DFT results

With ωB97X-D3(BJ), we obtain for the transition state of the gas-phase protolysis SiCl2(CH3)(N(CH3)2) + HCl → SiCl3N(CH3)2 + CH4 (on the S = 0 spin surface) a magnitude of the imaginary frequency of 485 cm-1, a Si-H distance (additional bond between the two reactants) of 1.82 Å, a Si-H Mayer bond order (additional bond between the two reactants) of 0.17 and a total Hirshfeld charge on the first reactant's atoms of 0.23 e.